First-principles data

We ran HSE06+D3(BJ)//r2SCAN+rVV10 on a 2-atom Ru cluster on Si(100)-(2×1), with one H on each dimer atom (lowest form found, including any reaction with the surface) (remark: the same calculation in r2SCAN+rVV10 missed its lab check; an atom lies within the surface; the lowest form lies wholly beneath the top layer; it reacts with the surface, and a lower structure may well be missing) and found that its energy gain per atom on clustering of isolated adatoms (positive if clustering is favourable) is 0.16 eV and its per-atom atomization energy of the supported cluster, to free atoms and the bare surface is 4.84 eV.